DFT results

1. Sr2Pt2In intermetallic in C2/c: r²SCAN compression modulus 68 GPa
2. SrMg2Zn9 intermetallic in R-3m: r²SCAN compression modulus 70 GPa
3. Sr3Ag4Al2 intermetallic in C2/m: r²SCAN compression modulus 41 GPa
4. PrVO4 in P21/c: r²SCAN compression modulus 111 GPa
5. BaCuSi (barium copper silicide) in P2_13: r²SCAN compression modulus 55 GPa
6. Zr2IrPd intermetallic in P2_1/m: r²SCAN compression modulus 165 GPa
7. C12H8MnN2O4 in C2/c: r2SCAN+rVV10 compression modulus 25 GPa
8. Cu2U3Se7 (copper uranium selenide) in P6_3: r²SCAN compression modulus 68 GPa
9. Ba9In4H (barium indium hydride) in I4/m: r²SCAN compression modulus 19 GPa
10. MgRh2Si (magnesium rhodium silicide) in Fm-3m: r²SCAN compression modulus 201 GPa
11. LaCuAu intermetallic in P-6m2: r²SCAN compression modulus 82 GPa
12. V6Cr5Mn in Immm: r²SCAN compression modulus 131 GPa
13. Sr2PdAg3Ga4 intermetallic in P-4m2: r²SCAN compression modulus 65 GPa
14. BaRh2SnGe (barium rhodium tin germanide) in I4mm: r²SCAN compression modulus 63 GPa
15. GeVMoO6 in Pc: r2SCAN+U compression modulus 243 GPa
16. ZrTi2Te (zirconium titanium telluride) in Cmcm: r²SCAN compression modulus 115 GPa